Relaxed structures from a DFT study of the N vacancy at the perfect basal screw dislocation in GaN (P63mc)

They can include metastable forms and reference structures, such as a clean host or a free molecule. Learned potentials proposed many of the starting structures, and made any amorphous part.

The defect in the dipole's cell (Ga288N287, charge +3), relaxed in r2SCAN:
575
Lattice="16.6421 -15.5336 1.5917 16.5744 15.5336 -1.592 0 0 12.7345" pbc="T T T"
N 23.265 7.471 -0.649
Ga 10.366 8.079 -0.641
Ga 23.237 5.557 -0.498
N 12.207 7.455 -0.484
Ga 21.416 8.112 -0.494
N 21.436 10.052 -0.486
Ga 12.212 10.664 -0.508
N 21.422 4.876 -0.365
Ga 12.221 5.499 -0.419
N 17.743 7.455 -0.399
Ga 15.9 8.089 -0.4
N 15.904 10.041 -0.414
Ga 17.743 10.678 -0.399
N 15.908 4.862 -0.308
Ga 17.737 5.508 -0.308
N 17.737 12.629 -0.331
Ga 15.903 13.259 -0.317
N 12.206 2.265 -0.181
N 17.727 2.27 -0.119
Ga 15.887 2.913 -0.137
Ga 21.297 2.935 -0.149
N 15.925 -0.32 0.142
Ga 17.749 0.322 0.121
N 21.427 -0.331 0.223
Ga 12.238 0.321 0.185
N 3.859 2.273 0.2
Ga 29.783 2.927 0.203
N 17.762 -2.908 0.325
Ga 15.922 -2.268 0.304
Ga 23.223 0.31 0.324
N 25.927 2.257 0.316
N 12.242 -2.917 0.396
Ga 21.44 -2.289 0.42
N 10.428 -0.32 0.382
Ga 12.241 -4.857 0.497
Ga 10.412 -2.26 0.54
Ga 23.298 -4.863 0.644
N 23.289 -2.895 0.611
Ga 7.612 2.903 0.556
N 7.613 4.854 0.604
N 10.4 -5.5 0.666
Ga 26.02 5.552 0.71
N 27.011 -5.492 0.911
N 9.429 7.444 0.936
Ga 24.192 8.124 0.924
Ga 6.699 -4.835 0.952
N 6.692 -2.889 0.971
Ga 27.019 -2.276 1.016
N 24.21 4.866 1.049
Ga 9.443 5.486 0.958
N 27.017 -0.311 1.12
N 20.502 7.465 1.114
Ga 13.139 8.081 1.114
N 13.141 10.035 1.086
Ga 20.505 10.688 1.123
N 28.848 -2.91 1.169
Ga 4.857 -2.266 1.176
N 9.394 2.252 1.243
Ga 24.15 2.932 1.178
N 13.15 4.86 1.197
Ga 20.482 5.527 1.23
N 14.979 7.452 1.192
Ga 18.657 8.098 1.188
N 18.668 10.045 1.185
Ga 14.983 10.667 1.179
Ga 6.647 0.353 1.315
N 18.66 4.868 1.294
Ga 14.983 5.5 1.27
N 14.978 12.621 1.258
Ga 18.665 13.266 1.269
N 4.839 -0.317 1.384
N 32.53 -0.321 1.421
Ga 28.84 0.31 1.36
Ga 13.135 2.912 1.402
Ga 1.153 0.322 1.462
N 14.971 2.27 1.471
N 20.431 2.264 1.455
Ga 18.608 2.92 1.47
N 14.995 -13.273 1.703
Ga 18.684 -12.615 1.741
N 18.67 -0.325 1.743
Ga 14.994 0.321 1.717
N 28.78 2.266 1.743
N 13.172 -0.322 1.793
Ga 20.482 0.321 1.768
Ga 4.797 2.924 1.832
N 18.694 -10.666 1.907
Ga 15.031 -10.022 1.922
N 15.003 -2.909 1.911
Ga 18.675 -2.277 1.912
N 13.181 -10.672 1.992
Ga 20.534 -10.026 1.992
N 15.003 -8.081 1.994
Ga 18.69 -7.444 2.006
N 18.688 -5.494 1.998
Ga 15.006 -4.853 1.998
N 20.518 -2.911 2.01
Ga 13.165 -2.267 1.961
N 24.276 -0.313 2.008
Ga 9.445 0.325 1.965
N 6.591 2.244 2.019
Ga 26.977 2.932 2.006
N 20.528 -8.076 2.088
Ga 13.173 -7.428 2.075
N 13.166 -5.492 2.085
Ga 20.526 -4.867 2.067
N 9.463 -2.901 2.174
Ga 24.234 -2.278 2.211
N 26.991 4.857 2.218
Ga 6.662 5.482 2.185
N 9.454 -8.063 2.264
Ga 24.233 -7.46 2.289
N 24.238 -5.497 2.253
Ga 9.472 -4.842 2.273
N 7.632 -5.474 2.527
Ga 26.076 -4.872 2.49
N 23.266 7.453 2.531
Ga 10.368 8.069 2.539
N 26.065 -2.907 2.558
Ga 7.64 -2.248 2.553
N 10.39 4.853 2.592
Ga 26.042 0.286 2.742
Ga 23.25 5.515 2.652
N 12.21 7.448 2.699
Ga 21.424 8.106 2.693
N 21.436 10.05 2.699
Ga 12.217 10.651 2.673
N 3.926 -2.899 2.767
Ga 29.789 -2.285 2.786
N 7.685 -0.307 2.76
N 23.18 2.241 2.828
Ga 10.379 2.909 2.833
N 21.425 4.872 2.813
Ga 12.222 5.495 2.765
N 17.743 7.455 2.788
Ga 15.901 8.086 2.784
N 15.907 10.037 2.769
Ga 17.746 10.677 2.786
N 29.782 -0.325 2.927
N 15.907 4.862 2.878
Ga 17.735 5.508 2.881
N 17.744 12.627 2.853
Ga 15.911 13.255 2.863
N 2.079 -0.318 3.029
Ga 3.906 0.339 3.022
Ga 31.618 0.311 3.031
N 12.207 2.265 3.005
Ga 21.371 2.927 2.992
N 17.714 2.268 3.081
Ga 15.881 2.913 3.055
N 17.755 -13.265 3.308
Ga 15.938 -12.62 3.318
N 15.919 -0.321 3.33
Ga 17.74 0.32 3.31
N 21.438 -0.33 3.398
Ga 12.238 0.321 3.37
N 3.862 2.273 3.383
Ga 29.757 2.911 3.351
N 15.935 -10.676 3.497
Ga 17.778 -10.028 3.505
N 17.758 -2.91 3.511
Ga 15.919 -2.27 3.489
Ga 23.237 0.329 3.463
N 25.97 2.23 3.527
N 21.46 -10.659 3.585
Ga 12.258 -10.017 3.615
N 17.765 -8.08 3.591
Ga 15.931 -7.441 3.587
N 15.925 -5.495 3.591
Ga 17.764 -4.86 3.583
N 12.243 -2.914 3.581
Ga 21.445 -2.288 3.598
N 10.428 -0.319 3.567
N 12.234 -8.081 3.667
Ga 21.459 -7.453 3.694
N 21.461 -5.497 3.673
Ga 12.243 -4.853 3.684
Ga 10.411 -2.26 3.725
Ga 7.611 2.904 3.741
Ga 10.401 -7.427 3.841
Ga 23.297 -4.869 3.821
N 23.289 -2.904 3.789
N 7.612 4.855 3.789
N 23.297 -8.095 3.859
N 10.402 -5.49 3.854
Ga 26.041 5.507 3.858
N 27.016 -5.507 4.09
Ga 6.698 -4.831 4.141
Ga 9.444 5.486 4.143
N 9.432 7.445 4.122
Ga 24.199 8.103 4.099
N 6.691 -2.885 4.157
Ga 27.027 -2.304 4.178
N 24.221 4.848 4.219
N 27.046 -0.345 4.298
Ga 24.189 2.908 4.287
N 20.505 7.459 4.298
Ga 13.141 8.073 4.297
N 13.148 10.025 4.269
Ga 20.506 10.684 4.308
N 28.858 -2.927 4.351
Ga 4.855 -2.265 4.361
N 9.393 2.253 4.428
N 13.151 4.861 4.384
Ga 20.494 5.516 4.406
N 14.982 7.449 4.378
Ga 18.662 8.095 4.373
N 18.669 10.042 4.371
Ga 14.989 10.661 4.362
N 14.991 12.614 4.44
Ga 28.864 0.29 4.536
Ga 6.645 0.353 4.499
N 18.669 4.865 4.477
Ga 14.985 5.498 4.457
Ga 18.664 13.265 4.456
N 4.836 -0.316 4.57
N 32.545 -0.326 4.602
Ga 1.162 0.322 4.645
N 20.472 2.265 4.618
Ga 13.134 2.912 4.59
Ga 18.639 2.917 4.645
N 14.97 2.27 4.663
N 14.997 -13.272 4.885
Ga 18.688 -12.615 4.923
N 18.679 -0.324 4.923
Ga 14.994 0.321 4.905
Ga 20.493 0.324 4.94
N 28.814 2.241 4.929
N 13.172 -0.321 4.979
Ga 4.796 2.924 5.017
N 18.694 -10.666 5.09
Ga 15.021 -10.03 5.102
N 15.003 -2.911 5.097
Ga 13.166 -2.267 5.147
Ga 18.677 -2.277 5.093
Ga 9.444 0.326 5.149
Ga 27.006 2.9 5.059
N 13.176 -10.684 5.173
Ga 20.534 -10.027 5.176
N 15.002 -8.086 5.178
Ga 18.69 -7.445 5.189
N 18.688 -5.495 5.182
Ga 15.004 -4.857 5.183
Ga 20.526 -4.87 5.248
N 20.519 -2.913 5.188
N 24.29 -0.328 5.179
N 6.59 2.245 5.204
N 20.528 -8.078 5.272
Ga 13.17 -7.441 5.253
N 13.166 -5.501 5.269
N 9.462 -8.091 5.444
N 24.235 -5.509 5.432
N 9.462 -2.902 5.359
Ga 24.236 -2.292 5.38
N 26.997 4.823 5.4
Ga 6.662 5.484 5.371
Ga 24.231 -7.469 5.47
Ga 9.47 -4.843 5.459
N 7.634 -5.488 5.709
Ga 26.072 -4.897 5.662
N 26.061 -2.939 5.72
Ga 7.64 -2.247 5.739
N 23.273 7.441 5.713
Ga 10.367 8.075 5.727
N 10.39 4.855 5.777
Ga 23.263 5.5 5.813
N 7.684 -0.306 5.944
Ga 26.057 0.258 5.869
N 12.209 7.454 5.885
Ga 21.43 8.098 5.874
N 21.439 10.043 5.883
Ga 12.23 10.634 5.857
N 3.926 -2.901 5.953
Ga 29.805 -2.301 5.961
N 23.216 2.235 6.017
Ga 10.378 2.91 6.018
N 21.438 4.867 5.995
Ga 12.221 5.498 5.95
N 17.746 7.451 5.973
Ga 15.904 8.084 5.97
N 15.907 10.035 5.958
Ga 17.746 10.675 5.971
N 17.741 12.626 6.04
N 29.809 -0.343 6.105
N 15.914 4.86 6.064
Ga 17.745 5.503 6.064
Ga 15.907 13.253 6.053
N 2.076 -0.319 6.218
Ga 3.905 0.338 6.209
Ga 31.639 0.302 6.211
N 12.204 2.266 6.19
Ga 15.897 2.911 6.238
Ga 21.404 2.923 6.16
N 17.74 2.268 6.262
N 17.764 -13.266 6.49
Ga 15.948 -12.622 6.487
N 15.928 -0.32 6.514
Ga 17.753 0.32 6.493
Ga 29.814 2.902 6.493
N 21.446 -0.335 6.574
Ga 12.237 0.321 6.555
Ga 23.239 0.325 6.614
N 3.859 2.273 6.569
N 15.934 -10.677 6.678
Ga 17.777 -10.028 6.688
N 17.763 -2.908 6.696
Ga 15.922 -2.27 6.673
N 26.001 2.201 6.714
N 21.461 -10.658 6.77
Ga 12.26 -10.031 6.791
N 17.765 -8.081 6.775
Ga 15.929 -7.443 6.769
N 15.926 -5.497 6.775
Ga 17.765 -4.859 6.767
N 12.242 -2.919 6.765
Ga 21.441 -2.293 6.775
N 10.427 -0.321 6.751
N 12.235 -8.094 6.852
Ga 21.457 -7.455 6.878
N 21.458 -5.499 6.858
Ga 12.241 -4.859 6.866
Ga 10.411 -2.261 6.909
Ga 7.61 2.904 6.925
N 23.298 -8.09 7.047
Ga 10.403 -7.442 7.016
N 10.401 -5.502 7.037
Ga 23.295 -4.884 6.997
N 23.283 -2.921 6.955
N 7.613 4.856 6.973
Ga 26.034 5.501 7.023
N 27.014 -5.491 7.283
Ga 6.701 -4.839 7.322
N 6.692 -2.891 7.341
Ga 27.056 -2.385 7.305
Ga 9.443 5.489 7.327
N 9.43 7.45 7.307
Ga 24.201 8.095 7.278
N 27.096 -0.421 7.387
N 24.228 4.844 7.403
N 28.881 -2.947 7.531
Ga 4.857 -2.267 7.545
Ga 24.24 2.909 7.461
N 20.51 7.452 7.482
Ga 13.14 8.077 7.487
N 13.143 10.032 7.466
Ga 14.985 10.664 7.549
Ga 20.508 10.682 7.49
N 9.392 2.253 7.612
N 13.151 4.862 7.567
Ga 14.985 5.499 7.639
Ga 20.506 5.51 7.585
N 14.98 7.451 7.561
Ga 18.665 8.092 7.556
N 18.671 10.04 7.555
N 14.976 12.619 7.629
Ga 18.665 13.264 7.64
Ga 28.892 0.261 7.699
Ga 6.646 0.353 7.683
N 18.682 4.86 7.664
N 4.837 -0.318 7.754
N 32.535 -0.326 7.801
Ga 1.156 0.321 7.835
N 14.972 2.269 7.84
N 20.517 2.258 7.803
Ga 13.136 2.913 7.771
Ga 18.659 2.913 7.829
Ga 27.199 2.972 7.95
N 15.032 -13.282 8.066
Ga 18.683 -12.617 8.11
N 18.695 -0.321 8.109
Ga 14.996 0.321 8.086
Ga 20.517 0.313 8.129
N 28.881 2.213 8.097
N 13.174 -0.322 8.161
Ga 4.796 2.925 8.201
N 18.693 -10.668 8.274
Ga 15.026 -10.031 8.285
N 15.003 -2.912 8.28
Ga 13.166 -2.268 8.329
Ga 18.683 -2.275 8.278
Ga 9.444 0.326 8.332
N 13.177 -10.697 8.358
Ga 20.533 -10.027 8.361
N 15.001 -8.088 8.362
Ga 13.169 -7.445 8.432
Ga 18.69 -7.444 8.373
N 18.691 -5.492 8.366
Ga 15.004 -4.858 8.365
Ga 20.53 -4.865 8.435
N 20.529 -2.905 8.377
N 24.255 -0.362 8.356
N 6.59 2.244 8.388
N 20.527 -8.078 8.457
N 13.165 -5.505 8.452
N 9.462 -2.906 8.543
N 9.468 -8.106 8.629
N 24.24 -5.485 8.622
Ga 9.471 -4.848 8.64
Ga 24.189 -2.344 8.558
N 26.987 4.758 8.586
Ga 6.662 5.487 8.554
Ga 24.233 -7.456 8.657
N 7.636 -5.496 8.892
Ga 26.078 -4.872 8.86
N 26.071 -2.862 8.913
Ga 7.641 -2.249 8.921
Ga 26.061 -0.156 8.923
N 23.275 7.438 8.897
Ga 10.365 8.081 8.911
N 10.39 4.856 8.959
Ga 23.27 5.505 8.991
Ga 12.212 10.661 9.045
N 3.926 -2.903 9.136
N 7.685 -0.308 9.127
Ga 12.22 5.5 9.133
N 12.205 7.456 9.069
Ga 21.43 8.099 9.057
N 15.905 10.039 9.142
N 21.441 10.043 9.066
Ga 29.79 -2.294 9.154
Ga 10.379 2.911 9.2
N 15.913 4.861 9.245
N 21.454 4.854 9.185
Ga 17.743 5.505 9.243
N 17.744 7.452 9.153
Ga 15.902 8.087 9.153
Ga 17.745 10.676 9.153
N 17.737 12.627 9.222
Ga 15.904 13.258 9.236
N 29.77 -0.332 9.31
N 23.373 2.237 9.278
N 2.077 -0.319 9.403
Ga 3.905 0.338 9.393
Ga 31.613 0.31 9.405
N 12.205 2.266 9.371
N 17.735 2.268 9.432
Ga 15.893 2.912 9.415
Ga 21.409 2.914 9.35
N 17.756 -13.267 9.681
Ga 15.937 -12.625 9.688
N 15.929 -0.32 9.694
Ga 12.238 0.321 9.737
Ga 17.754 0.32 9.673
Ga 29.758 2.93 9.729
N 21.477 -0.314 9.767
N 3.86 2.273 9.753
N 15.934 -10.679 9.864
Ga 17.778 -10.029 9.872
Ga 17.766 -4.858 9.949
N 12.242 -2.918 9.947
N 17.764 -2.907 9.877
Ga 15.923 -2.269 9.855
N 10.428 -0.32 9.933
Ga 23.3 0.31 9.869
N 21.461 -10.658 9.954
Ga 12.278 -10.026 9.981
N 12.23 -8.099 10.036
N 17.765 -8.081 9.958
Ga 15.931 -7.441 9.951
N 15.927 -5.496 9.957
N 21.462 -5.495 10.042
Ga 12.241 -4.857 10.047
Ga 21.447 -2.279 9.97
Ga 21.459 -7.452 10.062
Ga 10.411 -2.26 10.091
Ga 7.611 2.905 10.107
N 23.3 -8.086 10.229
Ga 10.398 -7.443 10.202
N 10.401 -5.506 10.22
Ga 23.296 -4.872 10.201
N 23.291 -2.904 10.169
N 7.613 4.857 10.155
Ga 26.044 5.476 10.23
N 27.008 -5.483 10.466
Ga 6.702 -4.841 10.504
N 6.693 -2.893 10.523
Ga 9.444 5.49 10.51
N 9.43 7.449 10.488
Ga 24.202 8.097 10.463
Ga 27.02 -2.3 10.572
N 26.963 -0.216 10.62
N 24.21 4.864 10.626
N 13.138 10.042 10.64
N 28.842 -2.9 10.722
Ga 4.858 -2.267 10.727
N 13.15 4.862 10.748
N 14.977 7.454 10.743
N 20.507 7.456 10.661
Ga 13.137 8.085 10.667
Ga 18.661 8.095 10.737
N 18.669 10.042 10.737
Ga 14.98 10.671 10.731
Ga 20.506 10.686 10.671
N 9.393 2.252 10.794
N 18.672 4.865 10.843
Ga 14.983 5.501 10.82
Ga 20.496 5.515 10.769
N 14.97 12.628 10.809
Ga 18.663 13.266 10.821
N 4.838 -0.319 10.937
Ga 28.829 0.319 10.892
Ga 6.646 0.354 10.866
Ga 23.843 3.031 10.908
N 32.531 -0.322 10.979
Ga 1.153 0.323 11.016
N 14.972 2.269 11.019
N 20.486 2.27 10.976
Ga 13.136 2.913 10.952
Ga 18.637 2.917 11.002
N 14.987 -13.272 11.265
Ga 18.685 -12.616 11.294
N 13.174 -0.322 11.343
N 18.69 -0.32 11.289
Ga 14.996 0.321 11.267
Ga 20.509 0.323 11.309
N 28.748 2.276 11.286
Ga 4.797 2.924 11.384
N 13.18 -10.675 11.547
N 18.694 -10.666 11.458
Ga 15.033 -10.025 11.469
Ga 20.534 -10.026 11.544
N 15.003 -8.083 11.544
N 18.69 -5.493 11.549
Ga 15.007 -4.854 11.547
N 15.004 -2.909 11.462
Ga 13.166 -2.268 11.511
Ga 18.681 -2.273 11.462
Ga 9.444 0.326 11.515
N 20.528 -8.076 11.64
Ga 13.174 -7.431 11.614
Ga 18.69 -7.443 11.556
N 13.167 -5.496 11.631
Ga 20.528 -4.865 11.618
N 20.524 -2.907 11.558
N 24.264 -0.297 11.581
N 6.59 2.244 11.57
N 9.463 -2.904 11.725
Ga 6.662 5.485 11.737
N 9.464 -8.123 11.805
Ga 24.233 -7.457 11.843
N 24.24 -5.491 11.809
Ga 9.471 -4.844 11.823
Ga 24.227 -2.272 11.769
N 27.011 4.926 11.803
Ga 27.135 3.067 11.859
Ga 26.074 -4.864 12.048
N 7.637 -5.495 12.075
N 26.064 -2.883 12.114
Ga 7.641 -2.247 12.104
N 10.39 4.854 12.142
N 3.925 -2.9 12.318
Ga 29.783 -2.272 12.344
N 7.686 -0.307 12.31
Ga 26.01 0.32 12.3
Ga 10.38 2.91 12.383
N 29.754 -0.307 12.473
N 23.104 2.245 12.484
N 2.076 -0.318 12.583
Ga 3.905 0.338 12.574
Ga 31.606 0.309 12.581
N 17.753 -13.265 12.862
Ga 15.936 -12.619 12.865
N 15.934 -10.674 13.048
N 21.461 -10.658 13.137
Ga 17.779 -10.027 13.056
N 17.764 -8.08 13.141
Ga 15.931 -7.438 13.136
N 15.926 -5.494 13.141
Ga 17.765 -4.858 13.133
Ga 12.297 -9.98 13.163
N 12.242 -8.062 13.219
Ga 21.46 -7.45 13.246
N 21.462 -5.492 13.225
N 23.298 -8.09 13.412
Ga 10.398 -7.439 13.383
